Simulation summary

PET-OMat-S (machine-learned potential) predicts that rhombohedral hafnium ruthenium nickel silicide (Hf2RuNiSi2) (#166) has an average volume per atom of 17.4 Å³/atom. GGA-PBEsol gives rhombohedral ordered Cd0.5Mg0.5O (#166) (remark: doubtful) a harmonic mean of the directional hole effective masses of 1.227 m₀. In the lab, Nb4N3 (I4/mmm) shows a = 4.382, c = 8.632 Å (tetragonal ordered). In the lab, NbN0.75 (alloy, γ, I4/mmm) shows a density of 8.32 g/cm³ (pycnometric). GGA-PBEsol gives gamma-Nb4N3 an a-axis length of 4.360 Å, a unit-cell edge length c of 8.577 Å, a crystallographic density D_x of 8.427 g cm⁻³, a mean NN distance of 2.155 Å, a d_min(Nb–first shell) of 2.144 Å and a largest Nb–ligand distance in the first coordination shell of 2.180 Å. PET-OMat-S (machine-learned potential) predicts that monoclinic AlWMo2 intermetallic (#10) (-1.6% (100) biaxial strain) has an average volume per atom of 15.4 Å³/atom.